With HSE06 hybrid DFT, we obtain for Zr2VFe3 (R-3m) (at 16 GPa) (remark: doubtful) a N(E) within ~0.2 eV of E_F of 0.463 states/eV per atom, a spin polarization around the Fermi energy of 22.16 % and a largest on-site spin moment of 2.630 Bohr magnetons.
With DFT-LDA, we obtain for AgCu2Ga (P4/mmm) (on the lattice of RhCu2Ga) a N(E) within ~0.2 eV of E_F of 0.264 states/eV per atom and a Fermi-surface average of v_F of 11.28 10⁵ m/s.
With N12, we obtain for Pt7Au (Fm-3m) (remark: doubtful) a N(E) within ~0.2 eV of E_F of 1.574 states/eV per atom.
Calculations on Ca3Y (Pm-3m) with HSE12 yield a N(E) within ~0.2 eV of E_F of 0.652 states/eV per atom and a Fermi-surface average of v_F of 6.383 10⁵ m/s.
Calculations on CoB (I4_1/amd) with LDA (VWN) yield a N(E) within ~0.2 eV of E_F of 0.721 states/eV per atom.
Calculations on Pt3Ni3Ge2Si (P-62m) with DFT-LDA yield a N(E) within ~0.2 eV of E_F of 0.292 states/eV per atom.
Calculations on Sc6Ga2N (Fm-3m) (biaxially strained by +1% in the (001) plane) with HSE06 hybrid DFT yield a N(E) within ~0.2 eV of E_F of 0.783 states/eV per atom.
With DFT (PBEsol), we obtain for TiMo2Si2C5 (R3m) (+2% biaxial strain in the (0001) plane) a N(E) within ~0.2 eV of E_F of 0.407 states/eV per atom, a strain-induced change in total energy of 10.30 meV atom⁻¹ and a half-trace of the in-plane stress tensor (compression negative) of 6.891 GPa.